Sc4GeC2Bi (P-6m2) / DFT-r2SCAN / lightness (L*): 77 / a* coordinate in CIELAB color space: 1 / b* value: 5 / CIE 1976 a,b chroma: 5
Y4Ga12Ge (Im-3m) / DFT-r2SCAN / lightness (L*): 87 / a* coordinate in CIELAB color space: 1 / b* value: 2 / CIE 1976 a,b chroma: 3
Ca3Cu7Si4 (C2/m) / DFT-r2SCAN / lightness (L*): 78 / a* coordinate in CIELAB color space: -2 / b* value: 3 / CIE 1976 a,b chroma: 3
Pt12AuIn3 (P4/mmm) / DFT-r2SCAN / lightness (L*): 84 / a* coordinate in CIELAB color space: 0.00 / b* value: 5 / CIE 1976 a,b chroma: 5
BaMgPd2 (R-3m) / DFT-r2SCAN / lightness (L*): 71 / a* coordinate in CIELAB color space: 3 / b* value: 1 / CIE 1976 a,b chroma: 3
CaPtZnGa2 (Imm2) / DFT-r2SCAN / lightness (L*): 86 / a* coordinate in CIELAB color space: -3 / b* value: 7 / CIE 1976 a,b chroma: 8
Sc4GaGeC2 (P-6m2) / DFT-r2SCAN / lightness (L*): 77 / a* coordinate in CIELAB color space: 0.00 / b* value: 10 / CIE 1976 a,b chroma: 10
LaCo2Ga2 (I4/mmm) / DFT-r2SCAN / lightness (L*): 78 / a* coordinate in CIELAB color space: 4 / b* value: 10 / CIE 1976 a,b chroma: 10
MnNiZn (Imm2) / DFT-r2SCAN / lightness (L*): 72 / a* coordinate in CIELAB color space: 1 / b* value: -7 / CIE 1976 a,b chroma: 7
Sc3Mg13 (Amm2) / DFT-r2SCAN / lightness (L*): 86 / a* coordinate in CIELAB color space: 0.00 / b* value: 4 / CIE 1976 a,b chroma: 4
Ba2Ag5Au12 (R-3m) / DFT-r2SCAN / lightness (L*): 87 / a* coordinate in CIELAB color space: -3 / b* value: 24 / CIE 1976 a,b chroma: 24
Zn6InGa8 (R-3) / DFT-r2SCAN / lightness (L*): 94 / a* coordinate in CIELAB color space: 0.00 / b* value: -1 / CIE 1976 a,b chroma: 1
BaPdPtSn2 (I-4m2) / DFT-r2SCAN / lightness (L*): 69 / a* coordinate in CIELAB color space: 12 / b* value: 1 / CIE 1976 a,b chroma: 12
SrGaGe (P3m1) / DFT-r2SCAN / lightness (L*): 72 / a* coordinate in CIELAB color space: -6 / b* value: 5 / CIE 1976 a,b chroma: 7
ordered ScAs0.5P0.5 (P4/mmm) / DFT-r2SCAN / lightness (L*): 70 / a* coordinate in CIELAB color space: 0.00 / b* value: 2 / CIE 1976 a,b chroma: 2
Ba2EuO4 (I4/mmm) / DFT-r2SCAN / lightness (L*): 64 / a* coordinate in CIELAB color space: -20 / b* value: 2 / CIE 1976 a,b chroma: 21